Crystal, Space group, System, Functional, Remark, Result
"hydroxylated monoclinic HfO2(-111), with 2.3 terminal OH and 2.3 bridging OH per nm²", -, "reaction O-H* + MoCl5 → O-MoCl4* + HCl (first ligand exchange), 1.31 nm² cell", HSE06-D3(BJ)//r²SCAN+rVV10, r2SCAN+rVV10 missed its lab check on barriers; a higher saddle may lie on the way; a lower path may exist; other bonds change too, forward reaction barrier from the adsorbed state 1.37 eV
gas-phase insertion TiCpCl3 + SiF2 → Ti(SiClF2)CpCl2, -, -, ωB97X-D3(BJ), -, "bond length r(Ti–Cl) (reactant 1, reacting bond) 2.21 Å; Mayer's bond order for the reacting titanium-chlorine bond in the first-listed reactant 1.14; Hirshfeld charge q_Ti in reactant 1 0.35 e"
*MoO₂Br₂ → *MoO₂Br + *Br on Mo(110) predosed with zinc to 14.3 atoms nm⁻², -, 1.12 nm² cell, harmonic transition-state theory on rev-vdW-DF2, "this method missed its lab check on clean surfaces' barriers; may be too fast, as any rise to the separated fragments isn't counted", base-10 logarithm of the forward reaction rate constant in s⁻¹ at 200 °C 12.4; base-10 logarithm of the forward reaction rate constant in s⁻¹ at 300 °C 12.4; base-10 logarithm of the forward reaction rate constant in s⁻¹ at 400 °C 12.5
formation of RuCl₂(CO)₂* and CO* from RuCl₂(CO)₃* on ruthenium (0001) precovered with NH at an areal density of 7.9 × 10¹⁴ cm⁻², -, 1.02 nm² cell, harmonic transition-state theory on optB88-vdW//rev-vdW-DF2, "the same calculation in rev-vdW-DF2 missed its lab check on clean surfaces' barriers; the barrier may be too high, as the path starts above the reactants' lowest state; the layer rearranges into a higher form than its reference, and a lower one may exist; may be too fast, as any rise to the separated fragments isn't counted", "log10 γ (reaction probability per gas-phase collision with the surface, no blocking by the layer, 300 °C) 0.0"
monoclinic ZrO2, P21/c, "Ca on Zr's site next to Nb on Zr's site, in its lowest form at each charge", r2SCAN, the pair may not be bound; the supercell may bias an open shell's anisotropy; not checked against measurements, "rate of change of the formation energy with equibiaxial tensile strain in (001), charge -3, Fermi level at the top of the valence band -237 meV/%; first derivative of the defect formation energy with respect to tensile strain, [100] uniaxial stress, q = -3, Fermi level pinned at the top of the valence band -169 meV/%"
"Ta(NMe2)5 adsorbed on Si(111), with one Cl on each top Si atom", -, "coverage 0.87 per nm², intact", r²SCAN+rVV10, "the gap nearly closes, so it's sensitive to the cell and method", shortest adsorbate-surface H(ads)···Cl(surf) contact (non-bonded) 2.95 Å; largest-magnitude change in Ta-N bond length on adsorption (signed) 0.017 Å
amorphous InGaZnO_x (In/Ga/Zn molar ratio 2/1/3), -, "O atom (neighbours In at 2.03 Å (which has 6 O), In at 2.19 Å (6 O), In at 2.20 Å (6 O), In at 2.35 Å (5 O)), defect-free, quenched sample 2, 1 eV broadening, energy scale calibrated to ZnO's measured peak", r²SCAN with a full core hole, not checked against measurements; a learned potential made the glass, O K-edge absorption cross section at the 1st of 3 peaks 1.17 Mb; X-ray absorption cross-section σ at the 2nd of 3 O K-edge peaks 0.82 Mb; O K-edge XANES peak cross-section (peak 3 of 3) 0.64 Mb
"hydroxylated α-Al2O3(1-102), with 4.1 terminal OH and 4.1 bridging OH per nm², after replacing 5.8 OH per nm² by Br", -, 1.22 nm² cell, r²SCAN+rVV10, "a rebuilt layer, which a real surface needn't reach; from a provisional projection; the starting surface has a lower form", "mean Br-Al ICOHP for added Br bonded to 2 Al -3.96 eV; ⟨ICOBI⟩(Br–Al), added Br, CN_Al = 2 0.51"
4H-silicon carbide, -, "boron–aluminum defect pair (B_Si–Al_Si), 4H polytype, charge 0, on the Si site with 4 C at 1.88 to 1.89 Å and the Si site with 4 C at 1.89 to 1.90 Å, atom: Al with 4 C at 1.97 to 2.05 Å, part of the defect", HSE06 ΔSCF on r²SCAN geometries, "such values missed their lab check, which had only other elements", Al 2p binding energy minus that of aluminum substituting for silicon in charge state -1 0.68 eV
gaseous VPhCl3, -, name: trichloro(phenyl)vanadium, ωB97X-D3(BJ), -, Hirshfeld charge of the vanadium atom 0.35 e; HPA charge on the phenyl ligand 0.02 e; Hirshfeld charge on each Cl atom -0.12 e; Hirshfeld spin population ρ_spin(V) 0.97; Hirshfeld spin population on the phenyl ligand -0.02; spin population (Hirshfeld) of each chlorine atom 0.02
charge-compensated Gd-doped tetragonal ZrO₂ (P42/nmc) with Gd on 12.5% of cation sites and vacancies on 3.12% of O sites, -, "clamped to the polar phase's (111) plane at -2% biaxial strain, in its own lowest orientation, one quasi-random Zr28Gd4O62 cell", PBEsol, the same calculation in r2SCAN+rVV10 missed its lab check, energy relative to the antipolar Pbca film -48.3 meV per formula unit
gaseous MnCp(CO)(NH3), -, name: ammine(carbonyl)(cyclopentadienyl)manganese, ωB97M-V without VV10//ωB97X-D3(BJ), not checked against measurements; a ground state's spin is unsure, mean static electronic polarizability volume α′ 16.4 Å3
amorphous In-Ga oxide (In:Ga = 1:2), -, "Ga atom (bonded to 5 O; 3.41 Å from the defect) at an O vacancy holding one H (charge +1; as H on metal; the missing O was bonded to 1 In and 3 Ga; nearest metals Ga at 1.9 Å, Ga at 1.9 Å, Ga at 2.2 Å, In at 2.3 Å and Ga at 3.4 Å)", r2SCAN, such values missed their lab check; a learned potential made the glass, ⁷¹Ga quadrupole coupling C_Q (eQV_zz/h) -18.9 MHz; quadrupole asymmetry parameter η 0.84
RhAl, Pm-3m, "V migration by the vacancy mechanism, on Rh's site, paired with a vacancy of Rh", optB86b-vdW on r²SCAN geometries, the same calculation in r2SCAN missed its lab check; an upper bound, diffusion activation energy at constant vacancy concentration 3.31 eV
the aqueous oxidation of the Si-Si bond of SiF3-Si(GeH3)3 (a cluster model of SiGe) by peracetic acid, -, "3 further explicit waters, etchant at 1 mol/L, multistep oxidation", PBE0-D3(BJ)/SMD//B3LYP-D4, this method missed its lab check, "reactant-complex free energy at 25 °C, referenced to the free reactants 33.9 kJ/mol; ΔG‡(TS1) vs. separated reactants (Si–O formation + H transfer, 25 °C) 41.8 kJ/mol; Gibbs free energy of the intermediate (adduct) relative to the separated reactants at 25 °C 31.1 kJ/mol; Gibbs free energy change from the separate reactants to transition state 2 (Si–O bond formation, Si–Si and O–O bond rupture, H transfer) at 25 °C 39.7 kJ/mol; relative Gibbs energy of the post-reaction complex (25 °C, separated reactants as zero) -466.9 kJ/mol"
a-SiO₂ with 4.1 F/nm², -, "ligand transfer F* + AlCl3 → Cl* + AlFCl2, which hands Cl to a top Si atom (originally bonded to 3 O and 1 F), 1.45 nm² cell", transition-state theory on RPBE//r²SCAN+rVV10, "r2SCAN+rVV10 missed its lab check on barriers; a higher saddle may lie on the way; one patch of a glass that a learned potential made; the surface is metastable, as it has a lower form", log10 of the rate per empty site in s⁻¹ for gas-phase reactant at 1 Torr crossing the barrier at 150 °C -9.6; log10 of the rate per empty site in s⁻¹ for gas-phase reactant at 1 Torr crossing the barrier at 250 °C -7.6; log10 of the rate per empty site in s⁻¹ for gas-phase reactant at 1 Torr crossing the barrier at 350 °C -6.2
clean wz-ZnO(101̄0) surface, -, "surface O atom (bonded to 2 Zn, and to Si of the adsorbate; 0.5 Å above the adsorbate-free surface's top heavy atom) beside the adsorbed product of the step SiH3* → SiH2* + H* (earlier: SiH3(NiPr2) dissociates at its bond to NiPr2), coverage 0.75 per nm²", HSE06 ΔSCF on r²SCAN+rVV10 geometries, "its lab check passed, but had no case like this; the product may have lower forms", "O 1s BE (vs. E_vac of the adsorbate-free surface, one-point calibration to experiment) 536.33 eV; ΔEB(O 1s) relative to the substrate line 0.96 eV"
"initially bare amorphous InGaZnO4, then modified (added HCl: 6.0 per nm²)", -, "recoil ejection of ZnCl from the surface, kick along the outward normal to the group ZnCl as a whole, which has 1 Zn-O and 2 Zn-Cl bonds to the surface and whose Zn lies 1.76 Å below the highest atom, 1.16 nm² cell at 0 K, one trajectory after a recoil of 4.814 eV", r²SCAN molecular dynamics, "may be off, as the trajectory didn't conserve energy well; a learned potential made the glass", potential energy change at 181.3 fs 2.53 eV; potential energy change at 245.8 fs 2.53 eV
hexagonal gallium nitride, -, "scandium–lithium defect pair (Sc_Ga–Li_Ga), charge -2, Cs symmetry, local vibrational mode: the 4th highest of 9, in a phonon gap", r2SCAN, "its lab check passed, but had no case like this", harm. freq. 519 1/cm
amorphous ternary oxide containing gallium and zinc in a mole ratio of 1 to 2, -, "O atom (bonded to 3 Ga; 2.93 Å from the defect) at an O vacancy holding one H (charge -1; as H on metal; the missing O was bonded to 1 Ga and 3 Zn; nearest metals Ga at 1.7 Å, Zn at 1.9 Å, Zn at 2.1 Å, Zn at 2.3 Å and Ga at 3.5 Å)", LAK on r²SCAN geometries, "such values missed their lab check; a learned potential made the glass; metals trap two of the electrons, and in HSE06 such forms are almost never as stable as charge +1", C_Q(¹⁷O) 5.25 MHz
monolayer GaInSe₂Te in the α-In₂Se₃ structure (bottom to top: Se-Ga-Te-In-Se), -, "relaxed from a polar start, fourfold metal below and sixfold above", r²SCAN+rVV10, "not checked against measurements; rough, as the gap is nearly or fully closed; another form is lower than the polar one", Ga–Se interatomic distance around Ga with 4 nearest neighbours 2.53 Å; Ga–Te interatomic distance around Ga with 4 nearest neighbours 2.54 Å; In–Se interatomic distance around In with 6 nearest neighbours 2.67 Å; In–Te interatomic distance around In with 6 nearest neighbours 3.00 Å
amorphous In-Ga-Zn oxide (In:Ga:Zn = 3:2:1), -, "O atom (bonded to 2 In and 1 Ga; 1.74 Å from the defect) at interstitial H (charge +1; as a hydroxyl; nearest metals Zn at 2.4 Å, Ga at 2.5 Å, Zn at 2.5 Å, In at 2.9 Å and In at 3.1 Å)", HSE06 on r²SCAN geometries, "such values missed their lab check; a learned potential made the glass; the sign means little, as η is near 1", C_Q(¹⁷O) 5.26 MHz
O vacancy with added H near the amorphous La₂O₃/amorphous SiO₂ interface, -, 1.6 Å into the amorphous SiO2 from interface 1, r2SCAN, one site in one model; shallow levels aren't counted; the passivant doesn't stay bonded at the defect; the defect moves or rebonds away from this site; its depth differs with its charge, "preferred charge state for a Fermi level at the valence band top of amorphous La₂O₃ 3 e; q(EF = E_CBM), a-La₂O₃ -1 e"
β-Si₃N₄(0001) functionalized with NH₂ at 6.0/nm² and NH at 6.0/nm², -, "gain peak (mostly the N-H stretch of hydrogen-bonded NH bonded to two Si) in the infrared difference spectrum (after less before, reacting groups only, field normal to the surface, 20 cm-1 line width) of the step N-H* + Si(nPr)(OMe)3 → N-Si(nPr)(OMe)2* + MeOH, 1.5 nm² cell", r²SCAN+rVV10, such values missed their lab check in r2SCAN+rVV10; the product may have lower forms, harm. freq. 3281 1/cm